Computed values

| compound | system | functional | remark | segregation energy relative to a substitutional site in bulk CoAl (negative = favorable segregation) [eV] |
|---|---|---|---|---|
| S-for-Co substitution at the CSL interface of CoAl(110) and 3C-SiC(111) (Si-terminated) | substituting on the most open Co site, one solute atom per 0.90 nm², matched at 8:11 surface cells, rotated by 12.4°, SiC strained by 3.1% and -3.3% | r²SCAN | not checked against measurements; an idealized interface, with no sites tried inside the SiC; the host has moments that may be an artifact; the interface was relaxed in a higher electronic state | -2.21 |